Calculated properties

Q: What does r²SCAN give for monoclinic AlMn4 (P2_1/m, No. 11)?
A: The maximum magnetic moment on an individual atom is 3.72 Bohr magnetons, the magnetic polarization J is 0.00 T, the magnitude of the spin polarization at the Fermi level is 0.0 % and the lowest energy among non-FM spin configurations, referenced to FM is -108 meV per magnetic atom.